With r²SCAN+rVV10 and r²SCAN, we obtain for CsHgBr3 in P3_121 a Raman shift Δν̃ of the most intense peak of 141 cm^-1, a percentage of the total Raman spectral area in the strongest line of 68, a scattering efficiency per unit path length and solid angle of the strongest Raman peak of 5000 ×10⁻⁹ per cm per sr, a total Raman efficiency S_tot of 7400 ×10⁻⁹ per cm per sr and an average high-frequency dielectric constant ε∞ of 3.99. Calculations on half-Heusler titanium cobalt antimonide with r²SCAN + spin-orbit coupling (remark: The undoped crystal's own electrons and holes change the coefficient by 10 μV/K or more up to 10¹⁸ per cm³ at 900 K, and the second set's often at heavier doping and lower temperature too. Those values hang on the gap, and on giving electrons and holes the same relaxation time. HSE06 gives these bands a gap of 1.40 eV) yield a 600 K conductivity-to-relaxation-time ratio (undoped) of 0.00023 ×10¹⁸ per Ω m s and a 900 K conductivity-to-relaxation-time ratio (undoped) of 0.021 ×10¹⁸ per Ω m s.